cubic Sc2O3 (Ia-3), interstitial Ni; r2SCAN with HSE06 band edges (remark: a lower state may be missing; a further charge may be stable; the carriers may be the host's own; a charge may not be stable); upper limit of the stable charge-state range: 4 e
a-InGaZnO (In:Ga:Zn = 4:1:1), O atom (bonded to 4 In; 3.36 Å from the defect) at an O vacancy with one H 2.6 Å away (charge -1; as H on metal; the missing O was bonded to 3 In and 1 Zn; the metals nearest to the vacant site are Ga at 1.7 Å, In at 1.7 Å, In at 2.5 Å, In at 2.9 Å and Zn at 3.2 Å); LAK on r2SCAN geometries (remark: such values missed their lab check; a learned potential made the glass; metals trap two of the electrons, and in HSE06 such forms are almost never as stable as charge +1); ¹⁷O quadrupolar coupling constant C_Q: -1.98 MHz
subsurface interstitial P under the stepped Rh(211) surface, 1.4 P atoms/nm², most stable site 2.15 to 4.3 Å deep; RPBE on rescaled rev-vdW-DF2 geometries (remark: the same calculation in rev-vdW-DF2 missed its lab check on pure metals; a host atom moved far off its site; metastable, as a structure with a displaced host atom lies lower); reaction energy ΔE for PH3(g) → absorbed P + 3/2 H2(g) (ΔE < 0 exothermic): 0.61 eV; energy with respect to surface-adsorbed P: 3.02 eV
amorphous As2Se3, reaction Se-Se + HCl → Se-Cl + H-Se of one molecule with one Se-Se bond, at one 2.33 Å bond picked as typical, with the attacked Se bonded to 1 Se and 1 As, and the leaving Se to 1 Se and 1 As at an angle of 108° to the bond; r2SCAN+rVV10 (remark: a learned potential made the glass); zero-point correction ΔE_ZPE for the intact molecule adjacent to the bond before reaction (vs. isolated molecule and pristine glass): 0.04 eV